* WMoRh2 (P4/mmm): r²SCAN lowest zone-center optical phonon frequency (negative if imaginary) 125.3 1/cm, e-ph resistivity at 300 K (I ∥ ab) 7.299 micro-ohm cm, e-ph resistivity at 300 K (I ∥ c) 7.820 micro-ohm cm, λ_ep 0.364, electron mean free path (EMFP) at 300 K 12.54 nm
* SnZn2GeP4 (I-4, tetragonal), under +2.4% shear between [100] and [001]: PBEsol calculated E_g^dir 0.989 eV